Computed values

* CoTiTe2 (space group Cmce, No. 64): r²SCAN+rVV10 magnetisation μ_0M 0.13 T, DOS spin polarization at E_F -41 %
* Ta2MnRu (space group Fm-3m): r2SCAN average Ta Bader charge 1.00 e, average Mn Bader charge -0.48 e, average Ru Bader charge -1.52 e